Simulation summary

Within r2SCAN, the (110) surface plane of V2WFe (Fm-3m) (thickness t = 4.2 Å) (remark: doubtful: a missing or small moment may come from starting with too little spin, or none) is found to have a surface energy γ of 3.0 J/m2.

Within PBEsol, the (001) surface plane of Pd7Cu4In (P-1) (thickness t = 19.8 Å) is found to have a surface energy γ of 1.7 J/m2.

Within r2SCAN+SOC, the (110) surface plane of ordered Hf0.8Zr0.2C (I4/mmm) (thickness t = 9.2 Å) (remark: doubtful: it includes the strain energy of another functional's geometry) is found to have a surface energy γ of 1.9 J/m2.

The (010) surface plane of BaScCuSe3 (P21/m) (thickness t = 6.0 Å) was studied in r2SCAN+D3(BJ)+SOC (remark: doubtful: it includes the strain energy of another functional's geometry), where its surface energy γ equals 0.9 J/m2.

Within r2SCAN+SOC, the (101) surface plane of MgHf2Ir3 (P4/mmm) (thickness t = 6.0 Å) (remark: doubtful: it includes the strain energy of another functional's geometry) is found to have a surface energy γ of 2.4 J/m2.

Within BLYP, the (001) surface of Pd2Zn3Al2 (C2/m) (12.6 Å film) (remark: doubtful: it includes the strain energy of another functional's geometry) is found to have a surface energy γ of 0.8 J/m2.

Within SCAN+rVV10, the (100) surface plane of ordered InCl0.6I0.4 (C2/m) (thickness t = 19.0 Å) (remark: doubtful: it includes the strain energy of another functional's geometry) is found to have a surface energy γ of 0.1 J/m2.

Within r2SCAN+D3(BJ), the (10-10) surface plane of RhPdAs (P-62m) (thickness t = 5.6 Å) is found to have a surface energy γ of 1.9 J/m2.

The (110) surface of HfAg4Zn5 (P4/mmm) (8.7 Å film) was studied in PET-MAD-S 1.6 (machine-learned potential), where its surface energy γ equals 1.2 J/m2.

The (11-20) surface plane of ordered ScP0.5As0.5 (P63/mmc) (thickness t = 3.8 Å) was studied in PBEsol, where its surface energy γ equals 1.2 J/m2.

The (10-10) surface plane of ScInTe2 (R-3m) (thickness t = 10.8 Å) was studied in PBEsol, where its surface energy γ equals 0.7 J/m2.

The (010) surface plane of CuGe2As3 (Cc) (thickness t = 5.9 Å) was studied in PBEsol, where its surface energy γ equals 0.7 J/m2.

The (100) surface plane of Ti4VIr3 (I4/mmm) (thickness t = 4.3 Å) was studied in PBEsol, where its surface energy γ equals 2.4 J/m2.

The (010) surface plane of InGa2BAs4 (Cm) (thickness t = 7.8 Å) was studied in LDA (remark: doubtful: it includes the strain energy of another functional's geometry), where its surface energy γ equals 0.6 J/m2.

Within HSEsol, the (100) surface plane of IrPt3 (P4/nmm) (thickness t = 8.2 Å) (remark: doubtful: it includes the strain energy of another functional's geometry) is found to have a surface energy γ of 2.7 J/m2.

Within HSE06, the (110) surface plane of LaYAgCu (F-43m) (thickness t = 7.6 Å) (remark: doubtful: it includes the strain energy of another functional's geometry) is found to have a surface energy γ of 0.9 J/m2.